Computed values

| compound | space group | system | functional | remark | result |
|---|---|---|---|---|---|
| amorphous mixed oxide of indium, gallium and zinc in the atomic proportions 1:1:4 | - | Ga atom (bonded to 4 O; 3.01 Å from the defect) at interstitial H (charge -1; as H on metal; nearest metals Zn at 1.6 Å, Zn at 1.7 Å, Ga at 3.0 Å, Ga at 3.1 Å and Zn at 3.6 Å) | DFT-r2SCAN | not checked against measurements; a learned potential made the glass; usually not the lowest form at this charge; without the cell's charged background, about 0.2 eV higher per unit of positive charge; with the core hole its sign may differ | Ga 1s binding energy shift without final-state effects, relative to the Ga average in the defect-free film -0.04 eV; initial-state gallium 1s core-electron binding energy minus that of the same atom without the defect 0.01 eV |
| SiO2(101) (α-cristobalite, 4.9 single silanols/nm²) | - | reaction O-Zr(NMe2)(OH)2* + H2O → O-Zr(OH)3* + HNMe2 (co-reactant's ligand exchange; following O-H* + Zr(NMe2)4 → O-Zr(NMe2)3* + HNMe2 and then O-Zr(NMe2)3* + H2O → O-Zr(NMe2)2(OH)* + HNMe2 and then O-Zr(NMe2)2(OH)* + H2O → O-Zr(NMe2)(OH)2* + HNMe2; the grafted Zr is bonded to one O and one OH of the surface), 1.63 nm² cell | transition-state theory on r2SCAN+rVV10 | this method missed its lab check on barriers | log10 of the rate constant (s⁻¹) for reaction from the adsorbed state at 100 °C 9.6; log10 of the rate constant (s⁻¹) for reaction from the adsorbed state at 200 °C 10.4; log10 of the rate constant (s⁻¹) for reaction from the adsorbed state at 300 °C 11.0; log10 of the rate constant (s⁻¹) for reaction from the adsorbed state at 400 °C 11.4 |
| amorphous oxide of In and Zn in the atomic ratio 2:1 | - | O atom (bonded to 3 In and 1 Zn at 2.07 to 2.32 Å), defect-free, quenched sample 7 | DFT-r2SCAN | such values missed their lab check; a learned potential made the glass | nuclear quadrupole coupling constant C_Q of ¹⁷O -3.85 MHz; quadrupolar asymmetry 0.59 |
| β-Si3N4(10-10) with 4.5 NH2/nm² and 4.5 NH/nm² | - | band of the symmetric N-H stretch of hydrogen-bonded NH2 bonded to Si (4 modes per cell) at the reacting site before the step N-H* + Hf(NMe2)4 → N-Hf(NMe2)3* + HNMe2, 1.3 nm² cell | DFT-PBEsol | not checked against measurements | IR intensity per cell with the field normal to the surface 8.8 km/mol |
| amorphous mixed oxide of indium, gallium and zinc in the atomic proportions 2:1:1 | - | O atom (bonded to 1 In, 1 Ga and 2 Zn; 2.60 Å from the defect) at an O vacancy holding one H (charge -1; as H on metal; the missing O was bonded to 2 In and 1 Ga; nearest metals In at 2.0 Å, In at 2.1 Å, Ga at 2.1 Å, Zn at 2.7 Å and Zn at 3.2 Å) | LAK on r2SCAN geometries | such values missed their lab check; a learned potential made the glass; it may ionize in a larger cell; metals trap two of the electrons, and in HSE06 such forms are almost never as stable as charge +1 | nuclear quadrupole coupling constant C_Q of ¹⁷O -3.19 MHz |
| Si3H8 adsorbed on Cl-precovered (8.7 nm⁻²) Si-terminated NiSi2(111) | - | 1.15 nm² cell | r2SCAN+rVV10//rev-vdW-DF2 | the same calculation in rev-vdW-DF2 missed its lab check on clean surfaces; the surface itself rearranges | chemisorption or physisorption energy (negative if bound) -0.37 eV; shift in adsorption energy vs. the clean surface (positive if weaker) 0.14 eV |
| θ-Al2O3 | C2/m | F on O's site next to a vacancy of O, charge 0, spin 1/2, on the O site with 3 Al at a mean 1.83 Å and the O site with 3 Al at a mean 1.79 Å, about C1 symmetry | DFT-HSE06 | - | net spin magnetization summed over all Al sites 0.69 electrons; net spin magnetization summed over all F sites 0.04 electrons; net spin magnetization summed over all O sites 0.28 electrons |
| the reaction AlO* → Al* + O* on Al/Ru-terminated RuAl(110) | - | - | harmonic transition-state theory on optB88-vdW//rev-vdW-DF2 | the same calculation in rev-vdW-DF2 missed its lab check on barriers | log10 of the forward rate coefficient in s⁻¹ at 200 °C 10.4; log10 of the forward rate coefficient in s⁻¹ at 300 °C 10.8; log10 of the forward rate coefficient in s⁻¹ at 400 °C 11.1; log10(k_rev/s⁻¹) at 300 °C, per site at unit coverages 10.8 |
| cubic diamond (carbon) | - | C–Si complex (C_i–Si_C), charge +1, spin 1/2, about Cs symmetry, nucleus: C with 3 C at 1.40 to 1.49 Å and 1 Si at 1.78 Å, 2.12 Å from the atom with the most spin | PBEsol on HSE06 geometries | - | ¹³C Fermi contact term a 90.4 MHz; ¹³C anisotropic hyperfine parameter b (A∥ = a + 2b) 11.5 MHz; N↑ − N↓ in the atom's Voronoi cell 0.096 electrons |
| zinc-blende InP | F-43m | Be on In's site next to Si on In's site, in its lowest form at each charge | DFT-HSE06 | - | V_rel (q = 0) -41.7 Å3; lower bound over defect orientations of the formation energy change per unit tensile biaxial strain in the (001) plane, defect charge 0 165 meV/%; max. slope of formation energy vs. (001) biaxial tensile strain across orientational variants of the defect, charge 0 174 meV/%; strain derivative of the defect formation energy for uniaxial stress along [110] (tensile strain positive), charge state 0, minimum over defect orientations 80 meV/%; strain derivative of the defect formation energy for uniaxial stress along [110] (tensile strain positive), charge state 0, maximum over defect orientations 86 meV/% |
| SiH3Cl(ads) on Si-terminated t-WSi2(112) with preadsorbed Si (9.6 nm⁻²) | - | 1.24 nm² cell | r2SCAN+rVV10//rev-vdW-DF2 | the same calculation in rev-vdW-DF2 missed its lab check on clean surfaces | chemisorption or physisorption energy (negative if bound) -0.57 eV; shift in adsorption energy vs. the clean surface (positive if weaker) -0.23 eV |
| unsupported 6-cation-layer Hf0.5Zr0.5O2 (001) slab cleaved from the tetragonal P42/nmc phase | - | indexed on a 3.6 × 3.6 × 5.2 Å cell, Hf and Zr in alternate planes, with 1 HF taken up on each face per 26 Å² cell | r2SCAN+rVV10 | not checked against measurements; the film left that phase as it relaxed, and what it became depends on the search; the bare film is only metastable | ΔE per adsorbed HF with respect to the clean film (negative when adsorption is favored) -2.656 eV |
| Ga2O3 (amorphous) | - | O atom (bonded to 3 Ga at 1.86 to 1.93 Å) (the highest in coupling of 3 such), defect-free, quenched sample 5 | DFT-r2SCAN | such values missed their lab check; a learned potential made the glass | nuclear quadrupole coupling constant C_Q of ¹⁷O 6.65 MHz; quadrupolar asymmetry 0.39 |
| aqueous-phase reaction [Cu(H2O)6]²⁺ + C6H15NO3 → [Cu(C6H15NO3)(H2O)]²⁺ + 5 H2O | - | ligand, in any protonation state: triethanolamine | r2SCAN-D4/SMD//B3LYP-D4 with no outer waters | the same calculation in ωB97M-V/SMD missed its lab check; the method's mean absolute error on like measurements is 10.1 log units; a structure keeps a stray imaginary mode | log stability constant (log₁₀ K) at 25 °C 15.0 |
| Mo(N(CH3)2) adsorbed on Si-terminated Mo3Si(110) precovered with 14.8 Si per nm² | - | 1.35 nm² cell | rev-vdW-DF2 | the layer has a lower arrangement that the search missed | d_min(Mo–Si), adsorbate Mo to surface Si 2.40 Å; shortest Mo-Mo bond length at the adsorbate/surface interface 3.26 Å; d(Mo–N) in the adsorbate 1.96 Å; length of the longest C-N bond within the adsorbed species 1.46 Å |
| bare Si(100), with buckled dimers (p(2×2)) | - | C atom (bonded to 3 H and Si; one of 3 alike) of intact adsorbed SiMe3(NMe2), coverage 0.85 per nm² | HSE06 ΔSCF on r2SCAN+rVV10 geometries | not checked against measurements | ΔBE(C 1s) vs. C bonded to 3 H and 1 Si in Me3SiNMe2(g) -0.02 eV |
| wurtzite zinc oxide | P63mc | P-on-O substitution (PO), net spin 0 μB at charge +1 and 1 μB at charge 0 | HISS | one charge is never the lowest (negative U); a lower electronic state was found; such values missed their lab check | E_abs for electron photoemission to the conduction band from q = 0 (vertical) 3.18 eV; vertical emission energy for radiative capture of a hole by the defect in charge state 0 0.28 eV |
| tungsten interstitial in amorphous Al3O3N | - | charge +4, mean over cells' lowest sites | DFT-r2SCAN | this method missed its lab check; a learned potential made the glass | d_NN of W 1.86 Å |
| elementary step CH3C(CH)N* → CH3CN* + CH* over (Ni,Si)-terminated NiSi(010) indexed with b < a < c | - | - | optB88-vdW//rev-vdW-DF2 | not checked against measurements | energy of reaction with all species adsorbed separately 0.05 eV |
| the reaction Hf(cyclo[CCHCHCHCH])(Cp)* → Hf(cyclo[CCHCHCHCH])* + (Cp)* on Hf/N-terminated HfN(100) | - | - | harmonic transition-state theory on RPBE//rev-vdW-DF2 | a lower minimum than the products' lies just after the saddle; DFT didn't follow the whole path | log10(k_rev/s⁻¹) at 300 °C, per site at unit coverages 8.3 |
| h-BN | P63/mmc | Mg on B's site, at the measured lattice, charge +1, spin 1, about C3v symmetry, nucleus: B with 3 N at 1.44 Å, 3.75 Å from the atom with the most spin, mean of 6 alike | r2SCAN on HSE06 geometries | in a test radical the isotropic part was over 25% off the all-electron value | ¹¹B isotropic HFCC 1.42 MHz; ¹¹B anisotropic hyperfine constant b (A∥ = a + 2b) 0.52 MHz |
| initially bare rutile SnO2(110), after replacing 1.6 O per nm² by S | - | 1.29 nm² cell | r2SCAN+rVV10 | sensitive to the slab's thickness | mean QTAIM (Bader) atomic charge in the starting surface, surface Sn subsequently bonded to 1 added S 2.57 e; Q_Bader (mean, after modification) of surface Sn bonded to 1 added S 2.40 e; mean interatomic distance, prior to modification, along the Sn–O back bonds that stay intact, for surface Sn binding 1 added S 2.104 Å; mean interatomic distance along intact Sn–O back bonds in the modified surface, for surface Sn binding 1 added S 2.102 Å |
| m-hafnium oxide | - | interstitial As (As_i), charge +3 | DFT-PBEsol | - | separation between arsenic and its 4th closest neighboring oxygen atom 2.41 Å; As–O stretching force constant for the 4th nearest O atom -0.6 eV/Å²; shortest As–Hf interatomic distance 2.46 Å; radial force constant of the shortest As–Hf pair 17.0 eV/Å² |
| C diffusion along the Ru(0001)/N-terminated TiN(111) coincidence interface | - | matched at 16:13 surface cells, rotated by 13.9°, TiN strained by 0.3% and 0.3% | DFT-r2SCAN | this method missed its lab check; an idealized interface | segregation energy relative to the most stable site in bulk Ru (negative = favourable) -0.33 eV |